{"formula": "tetragonal ScPd5Si", "sg": "P4/mmm", "case": "neutral vacancy on the Sc sublattice, 28 atoms per supercell", "xc": "r2SCAN", "average outward displacement of the defect's nearest neighbors [Å]": -0.025, "maximum change in position of a host atom [Å]": 0.044}
{"formula": "tetragonal Ti2IrRh9", "sg": "P4/mmm", "case": "neutral vacancy on the Ti sublattice, 48 atoms per supercell", "xc": "r2SCAN", "average outward displacement of the defect's nearest neighbors [Å]": -0.015, "maximum change in position of a host atom [Å]": 0.078}
{"formula": "hexagonal Mg15Mn", "sg": "P-6m2", "case": "neutral vacancy on the Mg sublattice (site 3 of 5), 48 atoms per supercell", "xc": "PBEsol", "average outward displacement of the defect's nearest neighbors [Å]": -0.036, "maximum change in position of a host atom [Å]": 0.080}
{"formula": "MoNi14Ge", "sg": "P4/mmm", "case": "neutral Ni vacancy (site 1 of 5), 32-atom cell", "xc": "PBEsol", "average outward displacement of the defect's nearest neighbors [Å]": -0.028, "maximum change in position of a host atom [Å]": 0.047}